{"formula": "YPd₂Si", "sg": "P6₃/mmc", "case": "neutral interstitial palladium, 32-atom cell", "xc": "LDA", "N(E) within ~0.4 eV of EF [states/eV per atom]": 0.526}
{"formula": "V4AuC3", "sg": "P63/mmc", "case": "Ni substituting for Au, 12.5% Ni", "xc": "GGA-PBEsol", "N(E) within ~0.4 eV of EF [states/eV per atom]": 0.567}
{"formula": "MgHf₂Pd₉", "sg": "P4/mmm", "case": "neutral vacancy on the palladium sublattice (site 4 of 4), 24-atom cell", "xc": "HSE", "N(E) within ~0.4 eV of EF [states/eV per atom]": 0.245}
{"formula": "MgPt6Pd", "sg": "Fm-3m", "case": "Al substituting for Mg, 1 in 4", "xc": "vdW-DF3-opt1", "N(E) within ~0.4 eV of EF [states/eV per atom]": 0.997}
{"formula": "La₂Pd₃PtAgGa₃", "sg": "Cm", "xc": "HSE", "N(E) within ~0.4 eV of EF [states/eV per atom]": 0.463}
{"formula": "VHf₂TaC₄", "sg": "R-3m", "case": "titanium atom occupying a hafnium lattice site, 1 in 8", "xc": "r²SCAN", "N(E) within ~0.4 eV of EF [states/eV per atom]": 0.322}
{"formula": "FeZnSn₂O₆", "sg": "R3", "case": "neutral vacancy on the oxygen sublattice (site 1 of 2), 40-atom cell", "xc": "WC", "N(E) within ~0.4 eV of EF [states/eV per atom]": 0.351, "spin polarization P close to the Fermi level [%]": -90.48, "net spin magnetization integrated over the cell [μ_B]": 16.09, "highest spin moment of any atom [μ_B]": 3.655}
{"formula": "Ag9Cu3Sn4", "sg": "Pm", "case": "Sb substituting for Sn (site 4 of 4), 1 in 8", "xc": "GGA-PBEsol", "N(E) within ~0.4 eV of EF [states/eV per atom]": 0.280}
{"formula": "Ta₂WCN₂", "sg": "P3m1", "case": "neutral tantalum-on-tungsten antisite, 24-atom cell", "xc": "WC", "N(E) within ~0.4 eV of EF [states/eV per atom]": 0.212}
{"formula": "Zr4RhCu3", "sg": "R-3m", "case": "neutral Cu-on-Zr antisite (8-fold site), 32-atom cell", "xc": "GGA-PBEsol", "N(E) within ~0.4 eV of EF [states/eV per atom]": 0.852}
{"formula": "AuBi₂Te", "sg": "R-3m", "case": "neutral gold-on-bismuth antisite, 28-atom cell", "xc": "r²SCAN", "N(E) within ~0.4 eV of EF [states/eV per atom]": 0.493}
{"formula": "ZrPd₆Ga", "sg": "P4/mmm", "case": "neutral vacancy on the palladium sublattice (next to 8 Pd and 4 Zr), 32-atom cell", "xc": "HSE12", "N(E) within ~0.4 eV of EF [states/eV per atom]": 0.175}